First-principles data

At the PBEsol level, Pd₂AuCu (#123) shows a resistivity–mean free path product in the basal plane of 7.787 10⁻¹⁶ Ω m² and a c-axis resistivity scaling figure of merit (ρ0λ) of 12.15 10⁻¹⁶ Ω m².